DFT results

When ScBeGa [P63/mmc] is calculated with r2SCAN, the volume is 15.5 Å³ per atom.
We ran r²SCAN+U+rVV10 on 2H-MnBaO3 [P63/mmc] and found that its density is 5.93 g/cm³ and its energy above competing phases is 9 meV/atom. In experiments on MnBaO3 (β, hexagonal, P63/mmc), the density is 6.07 g/cm³ (pycnometry).
We ran r²SCAN+rVV10 on alpha-WCl6 and found that its density is 3.75 g/cm³, its energy above competing phases is -137 meV/atom and its cohesive energy is 3.42 eV/atom. In the lab, it shows a density of 3.52 g/cm³ (rhombohedral, 298 K).
We ran PBE on AlGaFe6 [P4/mmm] and found that its energy of formation is -0.16 eV per atom.